Computed values

* PbMoV2 [Ama2]: TASK optical reflectivity at a wavelength of 589 nm 61.20 %, n at 589 nm 3.909, imaginary refractive index (589 nm) 4.025, n at 193 nm 1.802, imaginary refractive index (193 nm) 2.152
* Sn2CoRhBa [P4/nmm], lattice fixed to that of BaRhIrSn2: DFT (PBEsol) optical reflectivity at a wavelength of 589 nm 51.25 %, n at 589 nm 2.424, imaginary refractive index (589 nm) 2.858, n at 193 nm 1.417, imaginary refractive index (193 nm) 1.800
* PdFeP [P4/nmm]: r2SCAN-L optical reflectivity at a wavelength of 589 nm 47.26 %, n at 589 nm 3.358, imaginary refractive index (589 nm) 2.545, n at 193 nm 1.987, imaginary refractive index (193 nm) 1.520
* Pd5YSe [P4/mmm], +3% uniaxial strain parallel to [001]: r2SCAN meta-GGA optical reflectivity at a wavelength of 589 nm 53.63 %, n at 589 nm 3.095, imaginary refractive index (589 nm) 3.151, n at 193 nm 1.268, imaginary refractive index (193 nm) 1.791
* InAu3Sb2 [Cmcm], +1% uniaxial strain parallel to [100]: r2SCAN meta-GGA optical reflectivity at a wavelength of 589 nm 78.50 %, n at 589 nm 1.780, imaginary refractive index (589 nm) 5.039, n at 193 nm 1.011, imaginary refractive index (193 nm) 1.824
* Ni2AuSn [Amm2]: SOGGA optical reflectivity at a wavelength of 589 nm 48.95 %, n at 589 nm 2.533, imaginary refractive index (589 nm) 2.714, n at 193 nm 1.505, imaginary refractive index (193 nm) 2.127
* CuAl2-type Cr2B, [001] axis strained by +2%, remaining dimensions unchanged: r2SCAN meta-GGA optical reflectivity at a wavelength of 589 nm 59.35 %, n at 589 nm 3.557, imaginary refractive index (589 nm) 3.773, n at 193 nm 1.363, imaginary refractive index (193 nm) 2.415
* SnY4GeSe2 [P2/m]: WC optical reflectivity at a wavelength of 589 nm 41.07 %, n at 589 nm 3.000, imaginary refractive index (589 nm) 2.088, n at 193 nm 1.555, imaginary refractive index (193 nm) 2.061